| Compound | Space group | Case | Functional | Result |
|---|---|---|---|---|
| Ba2CuO2Br | R-3m | (10-11) face | r2SCAN+rVV10 | surface energy 0.66 J/m² |
| La3YO6 | Ia-3 | - | HSE06 hybrid DFT | computed least direct gap 4.80 eV; density 5.74 g/cm³; energy above competing phases 21 meV/atom |
| Fe2CoPdPt4 | P4mm | - | r2SCAN meta-GGA | density 15.61 g/cm³; energy above competing phases 37 meV/atom; cohesive energy 5.35 eV/atom; states at Fermi level 0.74 per eV per atom |
| As2O3 | P21 | scheme: MBD-FI, parts: layers | HSE06+TS (on r2SCAN+D4's structures) | exfoliation energy in HSE06+TS 14.07 meV/Å² |